First-principles data

At the DFT (PBEsol) level, delafossite ScAgO2 shows an electron band mass of 0.58 m_0.